Computed values

Ir4NiPd4 [Imm2] was studied in r2SCAN+rVV10, where its cell volume per atom equals 13.9 Å3/atom.
Within hybrid DFT (HSE06), GaHf3Sb2Zr3 [P-62m] is found to have a cell volume per atom of 21.4 Å3/atom.
GeSSnTe [Pm] was studied in r2SCAN+rVV10, where its cell volume per atom equals 26.5 Å3/atom.
Within DFT (PBEsol), N4Ta3Ti4V [I4mm] is found to have a cell volume per atom of 12.1 Å3/atom.
Within DFT (PBEsol), BiPd2 [P-62m] is found to have a cell volume per atom of 18.3 Å3/atom.
Within MACE-MPA-0 (machine-learned potential), AuCa3Pt2 [Cmmm] is found to have a cell volume per atom of 22.1 Å3/atom.
Within PET-MAD-S 1.6 (machine-learned potential), AcCsS2 [R3m] is found to have a cell volume per atom of 34.7 Å3/atom.
Ni7Ti6 [R-3m] was studied in DFT (r2SCAN), where its cell volume per atom equals 13.0 Å3/atom.